Formula  Space group  System  Functional  Remark  Change in the relaxed work of separation per F atom (its segregation energy from the crystal to the new surface, negative if it embrittles) [eV]  Relative change in the relaxed work of separation (from the pure crystal's) [%]  Relaxed work of separation (both faces together) [J/m²]
Ir  Fm-3m  cleavage through a sheet of interstitial F in the (111) plane, 3.91 F per nm² or 1 per 4 primitive cells of the plane, neutral cell, cut between atomic planes 2.22 Å apart  r2SCAN+rVV10 on r2SCAN geometries  not checked against measurements; r2SCAN probably overstates the clean faces' magnetism  -6.96  -73.9  1.541